[DFT (r2SCAN)] Ca4Ni6MoO16 (space group #42): net spin moment = 0.0 μ_B/atom
[DFT (PBE)] GaSe, two-dimensional structure, +1.5% in-plane uniaxial strain perpendicular to the shortest lattice vector (remark: without LO-TO splitting): highest-frequency Γ mode without LO–TO splitting = 291 cm-1
[LAK] HfGeO4 (space group #65), +2% (001) biaxial strain, out-of-plane dimension fixed: average electron effective mass = 0.36 m0
[DFT (PBEsol)] ordered AlAs0.5Sb0.5 (space group #160), -1% strain applied along the [11-20] axis: energy difference ΔE with respect to the unstrained lattice = 0.740 meV atom⁻¹, uniaxial stress (tension positive) = -0.893 GPa